First-principles data

[ωB97M-V/SMD//B3LYP-D4 with no outer waters] aqueous [Fe(C4H14N3)(OH)(H2O)3]³⁺, octahedral, sextet, ligand bound by 2 amine N, protonated at amine N; ligand, in any protonation state: diethylenetriamine: IAO net charge q(Fe) = 1.90 e, intrinsic atomic orbital charge on the diethylenetriamine ligand = 1.27 e, q_IAO(OH ligand) = -0.54 e, IAO group charge averaged over the water ligands = 0.13 e, maximum hydrogen IAO charge = 0.449 e, spin population at the Fe center = 4.32